Crystal & Space group & System & experiment & Method & Remark & Result \\
\hline
nickel monogermanide (NiGe) & - & (010)-cut slab, around 10 angstroms thick, outermost nickel swapped out for cobalt & - & LDA & - & magnetic moment 0.03 μB/atom \\
TiPtSe2Te2 & P3m1 & - & - & rVV10+SOC & doubtful: it includes the strain energy of another functional's geometry & formation energy -0.52 eV/atom \\
AgBr2Cu(11-20) surface & R3m & film thickness 4.1 Å & - & PBEsol & - & ionization potential 5.01 eV \\
tin(IV) sulfide (SnS2) & Pbcn & - & SnS2 (P-3m1): formation enthalpy = -153.6 kJ/mol (298 K) & PBE & - & formation energy -0.21 eV/atom \\